compound & case & method & remark & mean Born effective charge Z*$_{aa}$ of K [e] & mean Born effective charge Z*$_{bb}$ of K [e] & avg. K Born effective charge (BEC, cc component) [e] & mean Born effective charge Z*$_{aa}$ of Ta [e] & mean Born effective charge Z*$_{bb}$ of Ta [e] & avg. Ta Born effective charge (BEC, cc component) [e] \\
\hline
perovskite compound KTaO$_{3}$ & film orientation (001), biaxial strain +3%, space group Amm2 (No. 38), pseudocubic frame with a ≤ b & PBEsol on r2SCAN+rVV10 geometries & not checked against measurements & 1.18 & 1.18 & 1.16 & 7.13 & 7.13 & 8.29 \\